| crystal | system | functional | remark | result |
|---|---|---|---|---|
| non-crystalline In-Ga oxide of metal composition In:Ga = 1:5 | O atom (bonded to 3 Ga; 2.84 Å from the defect) at an O vacancy holding two H (charge 0; as two H on metals; the missing O was bonded to 1 In and 2 Ga; nearest metals Ga at 1.6 Å, Ga at 2.1 Å, In at 2.4 Å, Ga at 3.2 Å and Ga at 3.6 Å) | LAK on r2SCAN geometries | such values missed their lab check; a learned potential made the glass | oxygen-17 quadrupolar coupling C_Q 5.17 MHz |
| amorphous phase of In-Ga-Zn-O with 1:4:1 cation stoichiometry | O atom (bonded to 1 In and 2 Ga at 1.86 to 2.14 Å), sample 6, generated by quenching, no defect introduced | r2SCAN with semicore states | such values missed their lab check; a learned potential made the glass | oxygen-17 quadrupolar coupling C_Q 5.70 MHz |
| non-crystalline In-Ga oxide of metal composition In:Ga = 1:1 | O atom (bonded to 1 In and 2 Ga at 1.81 to 2.18 Å), sample 5, generated by quenching, no defect introduced | LAK on r2SCAN geometries | such values missed their lab check; a learned potential made the glass | oxygen-17 quadrupolar coupling C_Q 4.16 MHz |
| non-crystalline In-Zn oxide of metal composition In:Zn = 2:1 | O atom (bonded to 2 In and 2 Zn; 3.74 Å from the defect) at interstitial H (charge +1; as a hydroxyl; nearest metals In at 2.5 Å, In at 2.6 Å, Zn at 2.7 Å, In at 2.8 Å and Zn at 2.9 Å) | LAK on r2SCAN geometries | such values missed their lab check; a learned potential made the glass | oxygen-17 quadrupolar coupling C_Q 1.87 MHz |
| amorphous In-Ga-Zn oxide (In:Ga:Zn = 3:2:1) | O atom (bonded to 2 In, 1 Ga and 1 Zn; to 1 In, 1 Ga and 1 Zn without the defect; 3.84 Å from the defect) at an O vacancy (charge 0; the missing O was bonded to 1 In, 1 Ga and 1 Zn; nearest metals In at 1.8 Å, Ga at 2.5 Å, Zn at 2.6 Å, Zn at 2.7 Å and In at 3.3 Å) | r²SCAN | such values missed their lab check; a learned potential made the glass; it may ionize in a larger cell | oxygen-17 quadrupolar coupling C_Q -4.13 MHz; EFG asymmetry parameter η 0.51 |
| amorphous phase of In-Ga-Zn-O with 2:3:1 cation stoichiometry | O atom (bonded to 3 Ga; 3.74 Å from the defect) at an O vacancy with one H 2.0 Å away (charge -1; as H on metal; the missing O was bonded to 1 In and 2 Ga; the metals nearest to the vacant site are In at 1.5 Å, Ga at 2.0 Å, Ga at 2.6 Å, Zn at 3.3 Å and Ga at 3.4 Å) | LAK on r2SCAN geometries | such values missed their lab check; a learned potential made the glass; it may ionize in a larger cell; metals trap two of the electrons, and in HSE06 such forms are almost never as stable as charge +1 | oxygen-17 quadrupolar coupling C_Q 4.49 MHz |
| non-crystalline In-Ga oxide of metal composition In:Ga = 2:1 | O atom (bonded to 2 In and 1 Ga at 1.88 to 2.13 Å), sample 8, generated by quenching, no defect introduced | LAK on r2SCAN geometries | such values missed their lab check; a learned potential made the glass | oxygen-17 quadrupolar coupling C_Q -3.22 MHz |